Task: estimate the r2SCAN result for a (11-20) slab of SrNi2Ge [R-3m, #166] (6.1-Å-thick slab).
Answer: surface energy per unit area 1.23 J m⁻²

Task: estimate the rVV10 result for CaSb2F12 [P-1, #2].
Answer: V/N 14.9 Å3/atom